DFT results

transition-state theory on rev-vdW-DF2//r2SCAN+rVV10 gives the reaction O-H* + ZrCl4 → O-ZrCl3* + HCl at a full inhibitor layer of (dimethylamino)trimethylsilane (bound by SiMe3(NMe2) + H* → SiC3H9* + C2H7N; 2.8 per nm²), less one molecule per cell, on amorphous SiO₂ with 4.1 OH per 100 Å² of surface (10 Pa gas pressure, 1.45 nm² cell) (remark: not checked against measurements; one patch of a glass that a learned potential made; the slab has a lower form; with estimated vibrations) a log10 of the net rate per site in s⁻¹, ignoring competing reactions (150 °C) of 1.5, a log10 of the net rate per site in s⁻¹, ignoring competing reactions (250 °C) of 1.2 and a log10 of the net rate per site in s⁻¹, ignoring competing reactions (350 °C) of 0.9. transition-state theory on ωB97M-V//r2SCAN+rVV10 predicts that the reaction N-H* + MoO2Cl2 → N-MoO2Cl* + HCl at a full inhibitor layer of 1,2-ethanedithiol (bound by ethanedithiol + NH2* → C2H5S2* + NH3; 3.4 per nm²), less one molecule per cell, on amorphous Si₃N₄, surface groups: 4.3 NH₂/nm² + 4.3 NH/nm² (10 Pa gas pressure, 1.16 nm² cell) (remark: not checked against measurements; an unconfirmed saddle; its edge-sharing tetrahedra may be unusually reactive; one patch of a glass that a learned potential made; the reference layer relaxed to a lower form; the slab has a lower form; with estimated vibrations) has a log10 of the net rate per site in s⁻¹, ignoring competing reactions (250 °C) of -1.6, a log10 of the net rate per site in s⁻¹, ignoring competing reactions (400 °C) of -1.7 and a log10 of the net rate per site in s⁻¹, ignoring competing reactions (550 °C) of -1.6. transition-state theory on optB88-vdW//r2SCAN+rVV10 predicts that the reaction Hf(NMe2)4 → C8H23HfN4* + H* (by C-H scission; Hf(NMe2)4 = tetrakis(dimethylamido)hafnium) at a full inhibitor layer of trichloro(propyl)silane (bound by Si(nPr)Cl3 → SiC3H7Cl* + 2 Cl*; 1.3 per nm²) on clean Ru(0001) (10 Pa gas pressure, 1.57 nm² cell) (remark: not checked against measurements; assumes that the H is carried off; with estimated vibrations) has a log10 of the net rate per site in s⁻¹, ignoring competing reactions (150 °C) of 4.1, a log10 of the net rate per site in s⁻¹, ignoring competing reactions (250 °C) of 4.0 and a log10 of the net rate per site in s⁻¹, ignoring competing reactions (350 °C) of 3.1. transition-state theory on r2SCAN+rVV10 gives the reaction OH* + PhPO3H2 → C6H6O3P* + H2O (PhPO3H2 = phenylphosphonic acid) on amorphous Al2O3 with 7.2 OH per nm² (1.11 nm² cell, gas at 10 Pa) (remark: this method missed its lab check on sticking probabilities; includes a surface proton's move; one patch of a glass that a learned potential made; the slab has a lower form; with estimated vibrations) a log10 of the net rate per site in s⁻¹, ignoring competing reactions (150 °C) of 3.4, a log10 of the net rate per site in s⁻¹, ignoring competing reactions (250 °C) of 4.3, a log10 of the net rate per site in s⁻¹, ignoring competing reactions (350 °C) of 4.2 and a log10 of the net rate per site in s⁻¹, ignoring competing reactions (450 °C) of 4.2. transition-state theory on rev-vdW-DF2//r2SCAN+rVV10 gives the reaction [I]* + HfCp(NMe2)3 → NMe2* + [I]Hf(C5H5)(NMe2)2 (HfCp(NMe2)3 = (cyclopentadienyl)tris(dimethylamido)hafnium) at a full inhibitor layer of iodoethane (bound by EtI → C2H5* + I*; 1.7 per nm²) on amorphous HfO2 with 6.7 OH per nm² (1.19 nm² cell, gas at 10 Pa) (remark: not checked against measurements; from a constrained structure, not a true saddle; one patch of a glass that a learned potential made; other bonds change too; with estimated vibrations) a log10 of the net rate per site in s⁻¹, ignoring competing reactions (150 °C) of -12.3, a log10 of the net rate per site in s⁻¹, ignoring competing reactions (250 °C) of -11.3 and a log10 of the net rate per site in s⁻¹, ignoring competing reactions (350 °C) of -10.6.